First-principles data

| Crystal | Case | Method | Remark | Ga-F distance at the transition state (a bond that the reaction forms) [Å] | N-H distance at the transition state (a bond that the reaction forms) [Å] | Scissile F–H bond length in the transition structure [angstrom] | N···Ga distance in the TS, shorter of the two bonds that break [angstrom] | Transition-state N-Ga bond length, longer of the two bonds broken [angstrom] |
|---|---|---|---|---|---|---|---|---|
| GaN(10-10) with each surface Ga terminated by one F and each surface N by one H | etch step *Ga + *NH2 + HF(g) → *Ga-F + NH3(g) (HF turning NH2 into NH3; once the site has reacted with 1 HF), simulation cell of 0.99 nm² | r2SCAN+rVV10 | the saddle covers only a later part of the step | 2.85 | 1.67 | 0.97 | 1.98 | 3.43 |